PBEsol run on hexagonal Ti₁₂In₂TlSn [P6̄m2, hexagonal] finished: formation energy = -0.19 eV per atom
PBEsol run on AuAg3In [R3m] finished: formation energy = 0.01 eV per atom
PBEsol run on monoclinic TiSiAs₂O [Cm, monoclinic] finished: formation energy = -0.93 eV per atom
PBEsol run on orthorhombic YZr₂Ni₃Al₃ [Ima2, orthorhombic] (remark: doubtful: it includes the strain energy of another functional's geometry) finished: formation energy = -0.64 eV per atom
PBE run on orthorhombic NaYZr₂O₆ [Amm2, orthorhombic], initial space group Amm2 finished: formation energy = -3.08 eV per atom
PBE run on ordered Mo₀.₅W₀.₅Se₂, atomically thin sheet finished: formation energy = -0.61 eV per atom
SevenNet-l3i5 (machine-learned potential) run on tetragonal Sr₂TaSnO₆ [P4/mmm, tetragonal] finished: formation energy = -2.51 eV per atom
optB88-vdW run on monoclinic ordered Ta₀.₂Nb₀.₈P [C2/m, monoclinic] finished: formation energy = -0.62 eV per atom